Simulation summary

| formula | space group | theory | result |
|---|---|---|---|
| Cs8Mo3AsO16 | P-1 | r2SCAN+U | bulk modulus 20 GPa |
| MgMo₆O₁₂ | R3̄ | HSE06 | computed band gap 1.63 eV |
| Sc4Ni5Si | P4/m | r2SCAN | density 5.70 g/cm³; energy above competing phases 148 meV/atom; cohesive energy 4.88 eV/atom; states at Fermi level 0.69 per eV per atom |
| YAl₃C₃ | P3̄1m | r2SCAN | net magnetic moment 0.00 μB/atom |
| TlMg₆Zn₇Te₇Se₇ | R3 | r2SCAN | volume 28.2 Å³/atom |
| Na₄Mg₂Sn₆B₉N₉Se₁₆ | P6̄m2 | r2SCAN+rVV10 | volume 20.0 Å³/atom |
| ordered Mg₀.₅Zn₀.₅S | I4̄2d | r2SCAN, averaged at 300 K, over all directions | mean hole mass 1.14 mₑ |
| Th₂O₂S | P3̄m1 | r2SCAN | formation energy -3.30 eV/atom |